Computed values

amorphous In-Ga-Zn oxide (In:Ga:Zn = 3:1:2), Zn atom (bonded to 4 O; 3.46 Å from the defect) at an O vacancy holding one H (charge +1; as H on metal; the missing O was bonded to 2 In and 2 Zn; nearest metals Zn at 1.9 Å, In at 2.1 Å, In at 2.9 Å, Zn at 3.1 Å and Ga at 3.1 Å) by HSE06 on r2SCAN geometries (remark: such values missed their lab check; a learned potential made the glass) -> ⁶⁷Zn quadrupolar coupling constant C_Q -11.1 MHz
hydroxylated monoclinic HfO2(-111) surface (2.3 terminal OH/nm², 2.3 bridging OH/nm²), O atom (bonded to H and C, and to Hf of the surface; donating an H bond to O) of intact adsorbed MeOH, surface concentration Γ = 0.76 nm⁻² by HSE06 ΔSCF on r2SCAN+rVV10 geometries (remark: not checked against measurements) -> O 1s BE shift from O bonded to H and C in methanol vapor -1.10 eV
gas-phase reaction GaCl2(NHMe) → GaCl2 + NHMe by a collision-limit estimate on r2SCAN-D4//PBE0-D3(BJ) (remark: not checked against measurements) -> log10(k∞,max/s⁻¹) at 200 °C -15.0, log10(k∞,max/s⁻¹) at 300 °C -9.1, log10(k∞,max/s⁻¹) at 400 °C -4.9
Al [Fm-3m], cleavage through a sheet of Be on Al sites in the (111) plane, 3.63 Be per nm² or 1 per 4 primitive cells of the plane, neutral cell, cut between atomic planes 2.30 Å apart by r²SCAN (remark: not checked against measurements) -> change in work of separation per Be solute atom vs. the undoped crystal, without surface relaxation 0.27 eV, maximum traction under rigid separation 14.9 GPa, peak traction change Δσ_max/σ_max,0 relative to the pure crystal 9.4 %
β-Si3N4(0001) with 6.0 NH2 and 6.0 NH per nm², band of the antisymmetric Si-N stretch of NH bonded to two Si (mixed with the bend of NH bonded to two Si; one mode per cell) at the reacting site after the step N-H* + MoF6 → N-MoF5* + HF, 1.5 nm² cell by r2SCAN+rVV10 (remark: the product may have lower forms) -> average length of the stretching bonds 1.708 Å, axial component of the bond's Cartesian interatomic force constant 20.6 eV/Å²
alpha-SnO, vanadium replacing Sn by r2SCAN+rVV10 with HSE06 band edges (remark: an unsure finite-size correction; less sure for a partly filled d or f shell; this method missed its lab check) -> transition level ε(+/0) measured from the VBM 0.15 eV, donor ionization energy (+/0) 0.13 eV
a-InGaZnO (In:Ga:Zn = 2:3:1), H atom (of a hydroxyl; nearest O at 0.985 and 1.95 Å; its O has Ga at 2.02 Å (which has 5 O), Ga at 2.06 Å (5 O), Zn at 2.06 Å (5 O)) at interstitial H (charge +1; as a hydroxyl; nearest metals Ga at 2.6 Å, Zn at 2.6 Å, Ga at 2.6 Å, Ga at 2.9 Å and Ga at 3.3 Å) by r²SCAN (remark: such values missed their lab check, which had only other elements; a learned potential made the glass) -> quadrupolar coupling C_Q(²H) 0.237 MHz, quadrupole asymmetry parameter η 0.02
diamond-cubic Ge [Fd-3m], Sb on Ge's site, charge +1, no free-carrier scattering, 1e20 defects/cm³ by r2SCAN + T-matrix and Boltzmann transport (remark: this method missed its lab check on dopants that give free carriers) -> κ_lat at 300 K with the defects modeled as pure mass disorder 52.5 W/(m K), κ_L (300 K, defect IFC perturbation only) 57.3 W/(m K)
zinc-blende SiGe [F-43m], S on Si's site, an ordered alloy, in its lowest form at each charge by r²SCAN (remark: not checked against measurements) -> Ω_rel at q = 0 4.7 Å^3, strain derivative of the formation energy in charge state 0 under tensile biaxial strain in the (001) plane -32 meV/%, strain coefficient of the formation energy for uniaxial stress along [110], tension positive, charge state q = 0 -15 meV/%
clean 2×1-reconstructed Si(001) surface, band of the bend of GeH bonded to Ge and two Si (2 modes per cell) at the reacting site after the step PH3(g) → PH2* + H* (at the two atoms of one dimer (bare Ge and bare Ge)), computational cell 2.4 nm² in area by rev-vdW-DF2 (remark: not checked against measurements; the product may have lower forms) -> infrared intensity I_⊥ (per cell, field perpendicular to the surface plane) 0.3 km/mol
Ir-Ir contact between fcc (111) faces with interfacial O at 6.9 at/nm², aligned leads with parallel close-packed rows, layers given bottom to top by LAK + Landauer transport (remark: the same calculation in r2SCAN missed its lab check on sharp joins of pure metals; an idealized interface) -> resistance–area product (RA) 0.362 fΩ m², mean probability of electron backscattering at the interface 40.3 %, Landauer conductance per unit area 1.111 ×10¹⁵ S/m²
a free-standing (111) film of 5 cation layers cut from polar orthorhombic (Pca21) Hf0.5Zr0.5O2, polar axis c, Hf and Zr in alternate planes, in-plane lattice relaxed, with areas as cut, with 1 × (OH⁻ added on the positive face and H⁺ added on the negative face) per 45 Å² cell by r2SCAN+rVV10 (remark: not checked against measurements; sensitive to the arrangement of H; the k-mesh can miss a band edge) -> electron affinity χ of the positively poled surface, referenced to the bulk conduction band minimum 2.03 eV, E_ea relative to the bulk conduction-band edge (negatively polarised face) 1.92 eV
tetragonal (P42/nmc) ZrO2 doped with Mo on 12.5% of the cation sites and charge-compensating vacancies on 6.25% of the cation sites, zero external stress, random alloy modelled by one Zr26Mo4O64 SQS by HSE06 (remark: not checked against measurements; the tetragonal cell is distorted, and is tetragonal only on average) -> min(a_pc, b_pc, c_pc) 5.099 Å, intermediate pseudocubic lattice parameter 5.105 Å, maximum pseudocubic lattice parameter 5.197 Å
elementary step CH3N(C)CHC* → CH3NC* + CHC* on CoAl(110) with mixed Al/Co termination by harmonic transition-state theory on r2SCAN+rVV10//rev-vdW-DF2 (remark: the same calculation in rev-vdW-DF2 missed its lab check on barriers; a much lower path may exist; the slab's lower magnetic state isn't used) -> log10 of the reverse rate constant in s⁻¹ at 300 °C, per site at unit coverages 1.3
low quartz (SiO2), P replacing Si, lowest-energy structure taken separately for each charge by HSE06 (remark: not checked against measurements) -> hydrostatic strain-induced shift in formation energy for charge state q = -1 at ΔV/V = -1.5%, with E_F at the valence band maximum 23 meV, hydrostatic strain-induced shift in formation energy for charge state q = -1 at ΔV/V = +1.5%, with E_F at the valence band maximum -27 meV, formation enthalpy change of the defect in charge state -1 with -2% equibiaxial strain in the (001) plane, Fermi energy at the valence-band edge 138 meV, formation enthalpy change of the defect in charge state -1 with +2% equibiaxial strain in the (001) plane, Fermi energy at the valence-band edge -194 meV, change in defect formation energy at -1% strain under uniaxial stress along [100] for charge state -1, most favorable orientation, Fermi level at the VBM 27 meV, change in defect formation energy at +1% strain under uniaxial stress along [100] for charge state -1, most favorable orientation, Fermi level at the VBM -72 meV
a-InGaZnO (In:Ga:Zn = 2:1:2), H atom (of a hydroxyl; nearest O at 0.998 and 1.64 Å; its O has Zn at 2.09 Å (which has 4 O), In at 2.19 Å (6 O), In at 2.20 Å (6 O)) at interstitial H (charge +1; as a hydroxyl; nearest metals In at 2.6 Å, Zn at 2.7 Å, In at 2.7 Å, In at 2.7 Å and In at 2.8 Å) by LAK on r2SCAN geometries (remark: such values missed their lab check, which had only other elements; a learned potential made the glass) -> quadrupolar coupling C_Q(²H) 0.191 MHz, quadrupole asymmetry parameter η 0.07
near-interface oxygen vacancy in a-HfO2/a-InGa3Zn2O8, 6.3 Å into the amorphous InGa3Zn2O8 from interface 2, total charge +1, reaction: H in the O vacancy → the vacancy + H on a nearby anion by HSE06 (remark: one path at one site in one model; not checked against measurements) -> forward energy barrier 1.31 eV, E_a,rev 2.01 eV, reaction energy -0.70 eV
the (10-13)[1-210] symmetric tilt grain boundary in hcp Ru by r²SCAN -> maximum interstitial hole radius (hole center to nearest nucleus) 2.06 Å
amorphous TiO2 with 4.1 OH per nm², reaction O-H* + Ru(tmm)(CO)3 → O-Ru(CO)3(tmm·H)* (Ru(tmm)(CO)3 = tricarbonyl(trimethylenemethane)ruthenium) at a full inhibitor layer of ethanol (bound by EtOH + OH* → C2H5O* + H2O; 4.1 per nm²), less one molecule per cell,, 1.46 nm² cell, gas at 10 Pa by transition-state theory on rev-vdW-DF2//r2SCAN+rVV10 (remark: not checked against measurements; one patch of a glass that a learned potential made; the product can fall back, so it assumes a further step that takes 1 s; with estimated vibrations) -> log₁₀ of the net reaction rate per surface site (s⁻¹) at 150 °C, side reactions ignored -12.8, log₁₀ of the net reaction rate per surface site (s⁻¹) at 250 °C, side reactions ignored -13.0, log₁₀ of the net reaction rate per surface site (s⁻¹) at 350 °C, side reactions ignored -13.2
gas-phase electron-impact dissociative ionization PtI3 + e⁻ → I⁺ + PtI2 + 2e⁻ by B2GP-PLYP-D3(BJ)//ωB97X-D3(BJ) (remark: not checked against measurements; includes a large, rough spin-orbit shift) -> minimum energy thermochemically required for the reaction at 0 K 11.92 eV
MgO, Zn interstitial, defect charge of +2 by HSE06 -> onsite force constant Φ_ii of the zinc atom along any direction 23.6 eV/Å²
the gas-phase reaction CrI → Cr + I by a collision-limit estimate on PBE0-D3(BJ) (remark: not checked against measurements) -> log10(k∞,max/s⁻¹) at 200 °C -13.3, log10(k∞,max/s⁻¹) at 300 °C -8.5, log10(k∞,max/s⁻¹) at 400 °C -5.2
amorphous In-Ga-Zn oxide (In:Ga:Zn = 1:3:2), Ga atom (neighbours O at 1.80, 1.82, 1.86 and 2.00 Å; nearest metal Ga at 3.02 Å; 2.46 Å from the defect) at interstitial H (charge +1; as a hydroxyl; nearest metals Ga at 2.5 Å, Ga at 2.6 Å, In at 2.9 Å, In at 3.3 Å and Zn at 3.5 Å) by r²SCAN (remark: not checked against measurements; a learned potential made the glass; without the cell's charged background, about 0.2 eV higher per unit of positive charge; with the core hole its sign may differ) -> initial-state gallium 1s core-electron binding energy minus its mean value in the film without defects 0.59 eV, initial-state Ga 1s core-level shift (CLS) from the same atom's binding energy in the pristine structure 0.68 eV
AuAl2 [Fm-3m], interstitial O, most stable site, O next to 2 Al by r²SCAN -> q_Bader(O) -1.54 e, volume of the O atom's Bader basin 13.6 Å^3